Calculated properties

When the reaction Ru(chd)* + O* → Ru* + cyclo[CH(O)CH2CH2CHCHCH]* on Ru(10-11) (chd: 1,3-cyclohexadiene) is calculated with RPBE//rev-vdW-DF2 (remark: the saddle is only one stage's, and another may be higher; DFT didn't follow the whole path), the activation barrier from the separately adsorbed reactants is 2.15 eV.